We ran r²SCAN on Ga on Al's site in CuAl2 [I4/mcm] and found that its relaxation volume (192-site supercell) is 0.7 Å³, its distance from the defect atom to the nearest Cu atom is 2.57 Å and its Bader charge of the Ga defect atom is -0.27 e.